Calculated properties

According to r²SCAN+D3(BJ), C10H12Cl2AgN4O2 (space group P-1) (at 6 GPa) has a volume of 8.5 Å³ per atom. At the DFT-LDA level, Ta2NbWCo8 (space group P-4m2, tetragonal) shows a density of states within about 0.4 eV of the Fermi level of 1.526 states/eV per atom. According to DFT (PBEsol), Hg2Zn3S2Te3 (space group R3m) has a lowest optical phonon at the zone centre (negative if imaginary) of 17.20 cm⁻¹. According to r2SCAN meta-GGA, Pt5Zn3 (space group Pbam) (on the lattice of Pt5Al3) has a calculated band gap of 0.00 eV. According to PBEsol+DMFT, beta-Cr2N (-2.4% uniaxial strain parallel to [0001]) has a largest lasting moment of a d shell in the paramagnet of 0.483 μB, a largest instantaneous moment of a d shell of 2.066 μB and a mass enhancement of the quasiparticles of 1.554. According to LAK, AlB2-type CrB2 (space group P6/mmm) has a net magnetic moment of 0.00 μB per atom. According to r2SCAN meta-GGA, KNbS3 (space group Amm2, orthorhombic) (-1.2% uniaxial strain parallel to [001]) (remark: doubtful: it relaxed to a cell whose proportions differ from the given one's by over 8%) has an energy relative to the unstrained cell of 0.280 meV/atom and a uniaxial stress, positive in tension of -0.144 GPa. According to DFT (PBEsol), Ru3Si (space group Fm-3m) has a net magnetic moment of 0.39 μB per atom. According to MS-B86bl, alpha-PbO2-type GeO2 (space group Pbcn) (-3% biaxial strain in the (010) plane, other dimensions held) has an energy relative to the unstrained cell of 35.51 meV/atom and a mean in-plane stress, positive in tension of -18.28 GPa. According to evGW@r²SCAN, LiAgCrO4 (space group I-4, tetragonal) (+3.6% uniaxial deformation along [001], cell otherwise fixed) has a calculated smallest direct gap of 5.863 eV and a median energy of the optical transitions of 9.877 eV. At the vdW-DF-cx level, FeAlSi2 (space group Cmcm, orthorhombic) shows a density of states within about 0.2 eV of the Fermi level of 0.366 states/eV per atom. According to optB88-vdW, InGaMgO4 (space group R3m, rhombohedral) (under biaxial strain of +0.8% in the (0001) plane) (remark: doubtful) has a hole mass (harmonic mean over directions) of 2.709 m_e. At the HSE06 hybrid DFT level, Sc2O3 (space group C2/m, monoclinic) (shear strain of +1.2% between the [001] and [010] directions) shows a calculated smallest direct gap of 5.678 eV. In the lab, unstrained Sc2O3 (bixbyite, Ia-3) shows a band gap of 6.3 eV. At the HSE06 hybrid DFT level, Ca2ScIn3O8 (space group Cm, monoclinic) shows a calculated smallest direct gap of 4.042 eV. At the SevenNet-l3i5+D3(BJ) (machine-learned potential) level, Si2N2O (space group Cmc2_1, orthorhombic) shows a formation energy of -1.73 eV per atom. Experimentally, it has a formation enthalpy of -925 kJ/mol, or -1.917 eV/atom (sinoite, 298.15 K). At the r2SCAN meta-GGA level, MoRu5Si4 (space group P4/mmm) (remark: without LO-TO splitting) shows a highest zone-center phonon frequency of 467 cm⁻¹. At the HISS level, LaCe2Sn3Bi6 (space group C2/m, monoclinic) (+2% uniaxial strain parallel to [010]) shows a density of states within about 0.4 eV of the Fermi level of 0.700 states/eV per atom. According to r2SCAN meta-GGA, Pt2Pd3Si4 (space group P3m1, trigonal) (at a pressure of 5 GPa) has a density of states within about 0.2 eV of the Fermi level of 0.350 states/eV per atom. According to PET-MAD-S 1.6 (machine-learned potential), Ti8Fe6IrPt (space group I4/mmm) (-2% biaxial strain in the (110) plane) (remark: doubtful: the cell isn't fully relaxed) has an energy relative to the unstrained cell of -12.84 meV/atom and a mean in-plane stress, positive in tension of -4.100 GPa. According to PBEsol+SOC, MoCu3Co2 (space group P-6m2) has a density of states within about 0.2 eV of the Fermi level of 1.038 states/eV per atom, a largest spin moment on one atom of 1.643 μB and a largest orbital moment on one atom, in size of 0.077 μB. According to optB86b-vdW, MnPd (space group P4/mmm, tetragonal) (-0.75% uniaxial strain parallel to [001]) has a density of states within about 0.4 eV of the Fermi level of 0.518 states/eV per atom, a largest spin moment on one atom of 3.658 μB, an energy relative to the unstrained cell of 0.286 meV/atom and a uniaxial stress, positive in tension of -0.802 GPa. When unstrained MnPd (CuAuI type, P4/mmm) is measured, the ordered moment is 4.4 μB (for Mn, 298 K, neutron diffraction). According to GAM, Pb3Sn2SSe4 (space group R3m, rhombohedral) (under biaxial strain of -4.5% in the (0001) plane) has an energy relative to the unstrained cell of 19.49 meV/atom and a mean in-plane stress, positive in tension of -2.179 GPa. According to MACE-MPA-0 (machine-learned potential), KNaMnCl6 (space group P312, trigonal) has a lowest optical phonon at the zone centre (negative if imaginary) of 27.91 cm⁻¹. At the MS1 level, URhGa5 (space group P4/mmm, tetragonal) (+2.4% uniaxial strain parallel to [100]) shows a density of states within about 0.2 eV of the Fermi level of 0.587 states/eV per atom.